{"compound": "HfTiMo2O10", "space_group": "P-1", "system": "+2.4% uniaxial strain along [001]", "method": "r2SCAN+rVV10", "energy relative to the unstrained cell [meV/atom]": 6.629, "uniaxial stress, positive in tension [GPa]": 6.180}